Computed values

LiBaAlF6 in F-43m
functional: DFT-PBE
mass per unit volume: 3.83 g/cm3
formation energy with respect to competing phases: 37 meV/atom
cohesive energy Ec: 5.08 eV/atom

Ag₃Pd₄O₁₂ in Immm, #71
functional: DFT-PBEsol
V/N: 11.9 Å3/atom

Ti₈CoNi₉Sn₈ in P4̄2m, #111
functional: DFT-r2SCAN
ΔEf: -0.51 eV/atom

KCuMnS₂ in Imma, #74
functional: DFT-PBE
mass per unit volume: 3.63 g/cm3
formation energy with respect to competing phases: 23 meV/atom
cohesive energy Ec: 3.64 eV/atom

LiCrTc₂O₆ in R3, #146
functional: DFT-r2SCAN
ΔEf: -1.93 eV/atom

CaIr5B4 in Fmm2
functional: DFT-PBE
ΔEf: -0.31 eV/atom

CsSc₂F₇ in Cmcm, #63
functional: r2SCAN+rVV10
ΔEf: -4.05 eV/atom

NiRe₂O₆ in P4₂/mnm, #136
functional: DFT-r2SCAN
mass per unit volume: 9.47 g/cm3
density of states at the Fermi level: 0.39 per eV per atom

Ba₅PdInPb in Fmmm, #69
functional: DFT-r2SCAN
V/N: 41.6 Å3/atom

beryllium telluride in Pnma, #62
functional: DFT-r2SCAN
V/N: 26.3 Å3/atom

Rb₂LiAlF₆ in Fm3̄m, #225
functional: r2SCAN+rVV10
calculated VBM–CBM gap: 8.76 eV

LiV₂O₅F in Cm, #8
functional: r2SCAN+U
mass per unit volume: 3.40 g/cm3
formation energy with respect to competing phases: 35 meV/atom